According to r2SCAN, X2-scandium oxyorthosilicate has a vibrational free energy (50 K) of 82 meV/atom, a vibrational free energy (100 K) of 81 meV/atom, a vibrational free energy (200 K) of 75 meV/atom, a vibrational free energy (298 K) of 62 meV/atom, a vibrational free energy (600 K) of -11 meV/atom and a vibrational free energy (1000 K) of -160 meV/atom.
According to r2SCAN, Sr2InNbO6 (P21/c) has a vibrational free energy (50 K) of 57 meV/atom, a vibrational free energy (100 K) of 55 meV/atom, a vibrational free energy (200 K) of 43 meV/atom, a vibrational free energy (298 K) of 23 meV/atom, a vibrational free energy (600 K) of -75 meV/atom and a vibrational free energy (1000 K) of -262 meV/atom.
According to r2SCAN, MAX-phase Ti2AlN has a vibrational free energy (50 K) of 64 meV/atom, a vibrational free energy (100 K) of 63 meV/atom, a vibrational free energy (200 K) of 56 meV/atom, a vibrational free energy (298 K) of 42 meV/atom, a vibrational free energy (600 K) of -39 meV/atom and a vibrational free energy (1000 K) of -203 meV/atom.
At the r2SCAN+rVV10 level, monoclinic ZrTeSeS (P2_1/m) shows a vibrational free energy (50 K) of 30 meV/atom, a vibrational free energy (100 K) of 26 meV/atom, a vibrational free energy (200 K) of 6 meV/atom, a vibrational free energy (298 K) of -25 meV/atom, a vibrational free energy (600 K) of -164 meV/atom and a vibrational free energy (1000 K) of -406 meV/atom.
According to r2SCAN+rVV10, orthorhombic KLiThSe3 (Cmcm) has a vibrational free energy (50 K) of 28 meV/atom, a vibrational free energy (100 K) of 23 meV/atom, a vibrational free energy (200 K) of -1 meV/atom, a vibrational free energy (298 K) of -35 meV/atom, a vibrational free energy (600 K) of -183 meV/atom and a vibrational free energy (1000 K) of -438 meV/atom.
At the r2SCAN level, W3Mo (P4/mmm) shows a vibrational free energy (50 K) of 32 meV/atom, a vibrational free energy (100 K) of 29 meV/atom, a vibrational free energy (200 K) of 13 meV/atom, a vibrational free energy (298 K) of -15 meV/atom, a vibrational free energy (600 K) of -142 meV/atom and a vibrational free energy (1000 K) of -369 meV/atom.
At the r2SCAN level, rhombohedral silver indium sulfide (R-3m) shows a vibrational free energy (50 K) of 26 meV/atom, a vibrational free energy (100 K) of 21 meV/atom, a vibrational free energy (200 K) of -3 meV/atom, a vibrational free energy (298 K) of -38 meV/atom, a vibrational free energy (600 K) of -187 meV/atom and a vibrational free energy (1000 K) of -445 meV/atom.
At the r2SCAN level, monoclinic lanthanum oxyorthosilicate (C2/c) shows a vibrational free energy (50 K) of 68 meV/atom, a vibrational free energy (100 K) of 66 meV/atom, a vibrational free energy (200 K) of 55 meV/atom, a vibrational free energy (298 K) of 36 meV/atom, a vibrational free energy (600 K) of -58 meV/atom and a vibrational free energy (1000 K) of -237 meV/atom.
At the r2SCAN level, monoclinic lutetium titanate (C2/m) shows a vibrational free energy (50 K) of 67 meV/atom, a vibrational free energy (100 K) of 65 meV/atom, a vibrational free energy (200 K) of 55 meV/atom, a vibrational free energy (298 K) of 38 meV/atom, a vibrational free energy (600 K) of -52 meV/atom and a vibrational free energy (1000 K) of -225 meV/atom.
According to r2SCAN+rVV10, Cd3AsI2Br (Pm) has a vibrational free energy (50 K) of 15 meV/atom, a vibrational free energy (100 K) of 4 meV/atom, a vibrational free energy (200 K) of -31 meV/atom, a vibrational free energy (298 K) of -79 meV/atom, a vibrational free energy (600 K) of -269 meV/atom and a vibrational free energy (1000 K) of -580 meV/atom.
At the r2SCAN level, RhVO4 (Cmcm) shows a vibrational free energy (50 K) of 79 meV/atom, a vibrational free energy (100 K) of 78 meV/atom, a vibrational free energy (200 K) of 71 meV/atom, a vibrational free energy (298 K) of 58 meV/atom, a vibrational free energy (600 K) of -16 meV/atom and a vibrational free energy (1000 K) of -168 meV/atom.
According to r2SCAN, CrB-type YGe (Cmcm) has a vibrational free energy (50 K) of 27 meV/atom, a vibrational free energy (100 K) of 23 meV/atom, a vibrational free energy (200 K) of 4 meV/atom, a vibrational free energy (298 K) of -28 meV/atom, a vibrational free energy (600 K) of -167 meV/atom and a vibrational free energy (1000 K) of -411 meV/atom.
At the r2SCAN+rVV10 level, monoclinic IrSbSe4 (C2/m) shows a vibrational free energy (50 K) of 29 meV/atom, a vibrational free energy (100 K) of 25 meV/atom, a vibrational free energy (200 K) of 6 meV/atom, a vibrational free energy (298 K) of -24 meV/atom, a vibrational free energy (600 K) of -161 meV/atom and a vibrational free energy (1000 K) of -401 meV/atom.
According to r2SCAN, Rh2UO6 (P42/mnm) has a vibrational free energy (50 K) of 69 meV/atom, a vibrational free energy (100 K) of 68 meV/atom, a vibrational free energy (200 K) of 60 meV/atom, a vibrational free energy (298 K) of 44 meV/atom, a vibrational free energy (600 K) of -38 meV/atom and a vibrational free energy (1000 K) of -202 meV/atom.
At the r2SCAN level, rhombohedral sodium indate (R-3m) shows a vibrational free energy (50 K) of 55 meV/atom, a vibrational free energy (100 K) of 53 meV/atom, a vibrational free energy (200 K) of 43 meV/atom, a vibrational free energy (298 K) of 25 meV/atom, a vibrational free energy (600 K) of -69 meV/atom and a vibrational free energy (1000 K) of -252 meV/atom.
At the r2SCAN level, rhombohedral samarium formate (R3m) shows a vibrational free energy (50 K) of 155 meV/atom, a vibrational free energy (100 K) of 154 meV/atom, a vibrational free energy (200 K) of 146 meV/atom, a vibrational free energy (298 K) of 133 meV/atom, a vibrational free energy (600 K) of 66 meV/atom and a vibrational free energy (1000 K) of -65 meV/atom.
According to r2SCAN+rVV10, rhombohedral RbCeTe2 (R-3m) has a vibrational free energy (50 K) of 15 meV/atom, a vibrational free energy (100 K) of 6 meV/atom, a vibrational free energy (200 K) of -26 meV/atom, a vibrational free energy (298 K) of -71 meV/atom, a vibrational free energy (600 K) of -252 meV/atom and a vibrational free energy (1000 K) of -553 meV/atom.
According to r2SCAN+U, monoclinic NaMo2(PO4)3 (C2) has a vibrational free energy (50 K) of 89 meV/atom, a vibrational free energy (100 K) of 87 meV/atom, a vibrational free energy (200 K) of 79 meV/atom, a vibrational free energy (298 K) of 64 meV/atom, a vibrational free energy (600 K) of -13 meV/atom and a vibrational free energy (1000 K) of -166 meV/atom.
According to r2SCAN+rVV10, AgBi2Se3Cl (P21/m) has a vibrational free energy (50 K) of 18 meV/atom, a vibrational free energy (100 K) of 10 meV/atom, a vibrational free energy (200 K) of -20 meV/atom, a vibrational free energy (298 K) of -62 meV/atom, a vibrational free energy (600 K) of -235 meV/atom and a vibrational free energy (1000 K) of -523 meV/atom.
At the r2SCAN level, olivine Er2ZnS4 shows a vibrational free energy (50 K) of 34 meV/atom, a vibrational free energy (100 K) of 30 meV/atom, a vibrational free energy (200 K) of 12 meV/atom, a vibrational free energy (298 K) of -17 meV/atom, a vibrational free energy (600 K) of -147 meV/atom and a vibrational free energy (1000 K) of -379 meV/atom.
At the r2SCAN level, MgCu2-type SrAl2 (Fd-3m) shows a vibrational free energy (50 K) of 31 meV/atom, a vibrational free energy (100 K) of 28 meV/atom, a vibrational free energy (200 K) of 10 meV/atom, a vibrational free energy (298 K) of -18 meV/atom, a vibrational free energy (600 K) of -149 meV/atom and a vibrational free energy (1000 K) of -381 meV/atom.
At the r2SCAN level, Li3TaO4 (C2/m) shows a vibrational free energy (50 K) of 70 meV/atom, a vibrational free energy (100 K) of 69 meV/atom, a vibrational free energy (200 K) of 62 meV/atom, a vibrational free energy (298 K) of 48 meV/atom, a vibrational free energy (600 K) of -30 meV/atom and a vibrational free energy (1000 K) of -189 meV/atom.
According to r2SCAN, rhombohedral aluminum carbide has a vibrational free energy (50 K) of 89 meV/atom, a vibrational free energy (100 K) of 88 meV/atom, a vibrational free energy (200 K) of 84 meV/atom, a vibrational free energy (298 K) of 74 meV/atom, a vibrational free energy (600 K) of 13 meV/atom and a vibrational free energy (1000 K) of -121 meV/atom.
According to r2SCAN, alpha-PbAlO(BO3) has a vibrational free energy (50 K) of 92 meV/atom, a vibrational free energy (100 K) of 91 meV/atom, a vibrational free energy (200 K) of 83 meV/atom, a vibrational free energy (298 K) of 69 meV/atom, a vibrational free energy (600 K) of -5 meV/atom and a vibrational free energy (1000 K) of -155 meV/atom.